We ran r²SCAN on the (110) surface of Ba4SrAu (P21/m) (10.6 Å film) and found that its E$_{vac}$ − E$_F$ is 2.40 eV.

We ran GGA-PBEsol on a (010) slab of WAlO$_4$ (No. 65) (10.0 Å film) and found that its E$_{vac}$ − E$_F$ is 5.08 eV.

We ran GGA-PBEsol on the (110) surface of Ti3CrRu4 (P4/mmm) (10.7 Å film) (remark: doubtful) and found that its E$_{vac}$ − E$_F$ is 4.64 eV.

We ran GGA-PBEsol on the (100) surface of Y3GeC (Cmcm) (3.7 Å film) (remark: doubtful: the cells may differ in a second way, such as a distortion that only some of them made, so their differences needn't come from the stated change) and found that its E$_{vac}$ − E$_F$ is 2.59 eV.

We ran GGA-PBEsol on the (11-20) surface of BaPd2Ga (R-3m) (6.6 Å film) and found that its E$_{vac}$ − E$_F$ is 3.33 eV.

When the (110) surface of Hf5Mn4Ru (P4/mmm) (8.9 Å film) is calculated with HSE06, the E$_{vac}$ − E$_F$ is 4.30 eV.

We ran HSE06 on a (100) slab of VNiGe (No. 11) (10.9 Å film) and found that its E$_{vac}$ − E$_F$ is 4.27 eV.

When a (110) slab of Co$_3$Ni$_2$Si$_5$ (No. 123) (3.9 Å film) is calculated with r²SCAN, the E$_{vac}$ − E$_F$ is 5.07 eV.

When the (101) surface of Zr5Ru4Cu (P4/mmm) (12.6 Å film) is calculated with r²SCAN, the E$_{vac}$ − E$_F$ is 3.70 eV.

We ran GGA-PBEsol on the (11-20) surface of Au2AgCuIn (R3m) (4.5 Å film) and found that its E$_{vac}$ − E$_F$ is 4.69 eV.

We ran HSE06 on the (101) surface of Y5Sc4Rh4 (I4/m) (3.9 Å film) and found that its E$_{vac}$ − E$_F$ is 2.93 eV.

We ran rMGGAC on a slab model of the (10$\bar{1}$0) surface of Mg$_3$Y$_2$Au$_4$ (about 8 Å thick (on the ordered crystal's own axes)) and found that its E$_{vac}$ − E$_F$ is 3.19 eV.

We ran r²SCAN on a (001) slab of SrNbO$_3$ (No. 62) (11.3 Å film) and found that its E$_{vac}$ − E$_F$ is 2.79 eV.

We ran rVV10 on an atomically thin sheet of MnSnS$_4$ (No. 10) (2 layers) and found that its E$_{vac}$ − E$_F$ is 6.30 eV.

When a (11$\bar{2}$0) slab of HgAs$_2$ (No. 164) (11.1 Å film) is calculated with vdW-DF3-opt2 (remark: doubtful), the E$_{vac}$ − E$_F$ is 4.53 eV.

When a slab model of the (10$\bar{1}$0) surface of CaBi (about 13 Å thick) is calculated with rev-vdW-DF2, the E$_{vac}$ − E$_F$ is 3.00 eV.

When the (001) surface of Hf3NiGe2 (Pnma) (10.2 Å film) is calculated with r2SCAN+rVV10, the E$_{vac}$ − E$_F$ is 4.32 eV.

We ran HSEsol+SOC on a (100) slab of HfGeSe (No. 129) (3.7 Å film) and found that its E$_{vac}$ − E$_F$ is 4.45 eV.

When the (100) surface of TiVO4 (Pmma) (3.8 Å film) is calculated with GGA-PBEsol (remark: doubtful), the E$_{vac}$ − E$_F$ is 4.79 eV.

When a (11$\bar{2}$0) slab of Be$_2$Hf (No. 191) (15.1 Å film) is calculated with MS0, the E$_{vac}$ − E$_F$ is 4.29 eV.

We ran HSE06 on a (010) slab of Ca$_6$AgGa$_5$ (No. 65) (15.3 Å film) and found that its E$_{vac}$ − E$_F$ is 3.19 eV.

When a (010) slab of Rh$_5$Cu (No. 12) (5.6 Å film) is calculated with HISS, the E$_{vac}$ − E$_F$ is 4.88 eV.

When the (100) surface of Ba2PtPd (P21/m) (17.1 Å film) is calculated with HSE06 (remark: doubtful), the E$_{vac}$ − E$_F$ is 2.52 eV.

We ran BEEF-vdW on a (110) slab of BaCaZnIn (No. 216) (13.9 Å film) and found that its E$_{vac}$ − E$_F$ is 3.12 eV.